Computed values

r2SCAN meta-GGA predicts that Sr2Ir2Al in Immm has an optical absorption per unit volume of a small spherical particle in water between 400 and 700 nm of 16 μm²/μm³ and an optical absorption per unit volume of a small spherical particle in water between 700 and 1350 nm of 6.3 μm²/μm³.
r2SCAN meta-GGA gives rhombohedral CuInCr$_4$S$_8$ in No. 160 a Fermi-level DOS projected onto Cu 3d orbitals (per eV per Cu atom) of 0.40, a Fermi-level DOS projected onto In 5s orbitals (per eV per In atom) of 0.011, a Fermi-level DOS projected onto In 5p orbitals (per eV per In atom) of 0.034, a Fermi-level DOS projected onto Cr 3d orbitals (per eV per Cr atom) of 0.44 and a Fermi-level DOS projected onto S 3p orbitals (per eV per S atom) of 0.24.
r2SCAN meta-GGA gives orthorhombic Co$_3$Ir in No. 47 a closest Co–Co contact distance of 2.45 Å and a shortest Co–Ir bond length of 2.58 Å.
r2SCAN meta-GGA predicts that Y3Mg2C in Cmmm has a resistivity × MFP, worst axis of 59.6 ×10⁻¹⁶ Ω m² and a charge-current spin polarization P$_j$ of -32 %.
r2SCAN+rVV10 predicts that tetragonal BaMgAgSb$_2$ in No. 119 has an intensity reflection coefficient at 450 nm of 47 %, an intensity reflection coefficient at 550 nm of 40 %, an intensity reflection coefficient at 633 nm of 37 % and an intensity reflection coefficient at 650 nm of 36 %.
r2SCAN meta-GGA gives tetragonal Zr$_2$TaMo in No. 99 a g(E$_F$) of 1.20 per eV per atom.
r2SCAN meta-GGA predicts that NaLa2AlS5 in Cmc21 has a ΔH$_f$ of -2.00 eV/atom.
r2SCAN meta-GGA gives K2Sc2SnO6 in C2/m an electron DOS effective mass of 0.59 m₀, an effective density of states at the conduction band edge at room temperature of 1.1e+19 cm⁻³, a splitting between the lowest and second-lowest conduction bands of 1.04 eV, an effective mass of a hole (m*$_h$) of 3.5 m₀, a hole density-of-states effective mass of 5.6 m₀ and a N$_v$ at room temperature of 3.3e+20 cm⁻³.